Simulation summary

| Compound | Symmetry | Method | 5p orbital population per In atom (occupied states) | Normalized first moment of the occupied In 5p projected density of states about EF [eV] | 5s orbital population per Sb atom (occupied states) | Normalized first moment of the occupied Sb 5s projected density of states about EF [eV] | 5p orbital population per Sb atom (occupied states) | Normalized first moment of the occupied Sb 5p projected density of states about EF [eV] |
|---|---|---|---|---|---|---|---|---|
| LaIn2Sb2 | Cmcm, #63 | r2SCAN+rVV10 | 1.7 | -3.54 | 1.6 | -9.09 | 3.4 | -2.47 |